DFT results

Cs₃P₂BrCl₈ (space group C2/m) by SevenNet-0 (machine-learned potential) -> highest zone-centre vibration of the computed cell 411.1 cm⁻¹, energy of mixing from Cs3P2Cl9 and Cs3P2Br9 in the P-3m1 structure -6.024 meV/atom
ordered Al₀.₅In₀.₅Se (space group P1) by rVV10 -> highest zone-centre vibration of the computed cell 321.5 cm⁻¹
Fe₃Pt₃Sb₂As (space group P6̄) by MACE-MPA-0 (machine-learned potential) (remark: doubtful: it relaxed to a cell whose proportions differ from the given one's by over 8%) -> highest zone-centre vibration of the computed cell 210.2 cm⁻¹
SnSi₂O₆ (space group C2) by DFT (PBEsol) -> highest zone-centre vibration of the computed cell 1059 cm⁻¹
cubic ZnSe by MACE-MPA-0 (machine-learned potential) -> highest zone-centre vibration of the computed cell 196.8 cm⁻¹
ordered Mg₀.₅Hg₀.₅S (space group R3m) by r2SCAN meta-GGA -> highest zone-centre vibration of the computed cell 333.4 cm⁻¹
Cd₃Hg₃Be₅ZnS₁₂ (space group P31m) by PET-OMat-S+D3(BJ) (machine-learned potential) -> highest zone-centre vibration of the computed cell 607.0 cm⁻¹, energy of mixing from CdHgZn2S4 and CdHgBe2S4 in the P3m1 structure -0.291 meV/atom
CsTl₃Sn₂Cl₁₂ (space group P4̄m2) by PET-OMat-S (machine-learned potential) -> highest zone-centre vibration of the computed cell 293.0 cm⁻¹, energy of mixing from Tl2SnCl6 and Cs2SnCl6 in the Fm-3m structure 2.641 meV/atom
ordered Hf₀.₂₅Zr₀.₂₅Ti₀.₅O₂ (space group P2) by DFT (PBE) -> highest zone-centre vibration of the computed cell 788.1 cm⁻¹, energy of mixing from ZrTiO4 and HfTiO4 in the P2/c structure 0.139 meV/atom
ordered Ba₀.₇₅Sr₀.₂₅SnO₃ (space group P4̄2m) by DFT (PBE) -> highest zone-centre vibration of the computed cell 695.0 cm⁻¹
ordered In₀.₅Al₀.₅N (space group Pmn2₁) by PET-OMat-S (machine-learned potential) -> highest zone-centre vibration of the computed cell 710.3 cm⁻¹
CoRuSi₄ (space group Pmmn) by MACE-MPA-0 (machine-learned potential) -> highest zone-centre vibration of the computed cell 427.1 cm⁻¹
ordered In₀.₅Al₀.₅Te (space group P6̄m2) by vdW-DF-C09 -> highest zone-centre vibration of the computed cell 431.9 cm⁻¹
NaSbSe2 (space group C2/m) by DFT (PBEsol) -> highest zone-centre vibration of the computed cell 191.1 cm⁻¹
PbIBr, 2D sheet by PET-OMat-S (machine-learned potential) -> highest zone-centre vibration of the computed cell 124.7 cm⁻¹
ordered SiTe₀.₅S₁.₅ (space group C2) by DFT (PBEsol) -> highest zone-centre vibration of the computed cell 519.9 cm⁻¹, energy of mixing from SiS2 and SiTe2 in the I-42d structure 26.91 meV/atom